Calculated properties

When Sc on Hf's site next to Y on Hf's site in monoclinic HfO2 in P21/c (charge -1, spin 1/2, about C1 symmetry, nucleus: Hf with 7 O at 2.02 to 2.21 Å, 2.17 Å from the atom with the most spin) is calculated with r2SCAN on HSE06 geometries (remark: this charge is never the stable one; the isotropic part lacks core polarization), the isotropic component of the ¹⁷⁷Hf hyperfine tensor is -17.0 MHz and the ¹⁷⁷Hf dipolar HFC A_dip (A∥ = A_iso + 2A_dip) is -0.57 MHz.